Computed values

ordered Cs0.75Rb1.25Se (space group #6)
functional: PET-OMAD-S (machine-learned potential)
compression modulus: 13 GPa

TaV5N3 (space group #8)
functional: PBEsol
compression modulus: 288 GPa

YAlN2 (space group #156)
functional: PET-OMat-S (machine-learned potential)
compression modulus: 129 GPa

Lu3TaN4 (space group #65)
functional: PET-OMAD-S (machine-learned potential)
compression modulus: 223 GPa

Ba9Te2Se (space group C2/m)
functional: PBEsol
compression modulus: 12 GPa

Zr2SnSSe5 (space group #156)
functional: rVV10
compression modulus: 35 GPa

Zn6S2SeTe3 (space group #156)
functional: PBEsol
compression modulus: 59 GPa

Mg3O2Se (space group #9)
functional: PBE0
compression modulus: 86 GPa

Mg3Sc2Ru (space group #123)
functional: PBEsol
compression modulus: 58 GPa

Ni2Sn (space group #227)
functional: SevenNet-0 (machine-learned potential)
compression modulus: 163 GPa

ordered Cd0.5Mg0.5Se0.25Te0.75 (space group #160)
functional: PBEsol
compression modulus: 40 GPa

MgCd3S3Se (space group Pm)
functional: PET-MAD-S 1.6 (machine-learned potential)
compression modulus: 57 GPa

NaMg4Sb3 (space group #166)
functional: PBEsol
compression modulus: 31 GPa

CoPt2Fe2 (space group #107)
functional: PBEsol
compression modulus: 231 GPa

Ba3WO6 (space group #148)
functional: PET-OMat-S (machine-learned potential)
compression modulus: 81 GPa

Pd2In (space group #160)
functional: PBEsol
compression modulus: 138 GPa

Cs2KAt3 (space group #164)
functional: LDA
compression modulus: 13 GPa

CoNiCuAl3 (space group Amm2)
functional: MACE-MPA-0 (machine-learned potential)
compression modulus: 137 GPa

Cd3IrAu2 (space group #123)
functional: PBEsol
remark: doubtful: it relaxed to a cell whose proportions differ from the given one's by over 8%
compression modulus: 137 GPa

Ba2Li2CoO2Se2 (space group #139)
functional: PBEsol
compression modulus: 63 GPa

NaLaHf2O6 (space group #146)
functional: HSE06
compression modulus: 149 GPa

Ta2S5 (space group #15)
functional: SevenNet-l3i5+D3(BJ) (machine-learned potential)
compression modulus: 63 GPa

InAl2NAs2 (space group #8)
functional: PET-OMat-S (machine-learned potential)
compression modulus: 79 GPa

Cu2IrGa (space group #123)
functional: PBEsol
compression modulus: 206 GPa